DFT results

According to r²SCAN+rVV10, a surface O atom (bonded to 2 Si, and to Mg of the adsorbate; 1.7 Å below the adsorbate-free surface's top heavy atom) beside the adsorbed product of the step O-Mg(C5H5)* + O3 → O-Mg(C5H5O3)* (earlier: MgCp2 binds at O-H and loses Cp as CpH) on SiO₂(101) (α-cristobalite, single SiOH: 4.9 nm⁻²) (adsorbate coverage of 0.61 per nm²) (remark: the product may have lower forms) has a shortest O–Si bond length of 1.65 Å, a longest O-Si bond distance of 1.66 Å and an O–Mg(ads) bond length of 2.30 Å.